Calculated properties

ωB97M-V//ωB97X-D3(BJ) predicts that gas-phase fragmentation of the Si(CF3)Cl2⁻ anion to SiCl2⁻ and neutral CF3 (remark: not checked against measurements) has a D(0 K) of 3.70 eV.